Computed values

Calculations on Pt on Mg's site in MgZnSe2 (P-4m2) (an ordered alloy) with DD-RSH-CAM yield a Pt–Se nearest-neighbour bond length for charge -1 of 2.42 angstrom, a platinum displacement from the lattice site in the -1 charge state of 0.79 angstrom, a Pt–Se nearest-neighbour bond length for charge -2 of 2.39 angstrom and a platinum displacement from the lattice site in the -2 charge state of 1.05 angstrom.